Calculated properties

CoFe2O4 in P4122 was studied in r²SCAN+U, where its max. atomic moment equals 3.94 μ_B, its net magnetization equals 0.47 T and its lowest energy among non-FM spin configurations, referenced to FM equals -207 meV per magnetic atom. As measured, CoFe2O4 (inverse spinel, Fd-3m) has a saturation magnetisation of 0.5 T (290 K, saturation flux density).
Li3Sr2MnN4 in C2/c was studied in DFT-r2SCAN, where its max. atomic moment equals 1.51 μ_B, its net magnetization equals 0.00 T and its lowest energy among non-FM spin configurations, referenced to FM equals -9 meV per magnetic atom.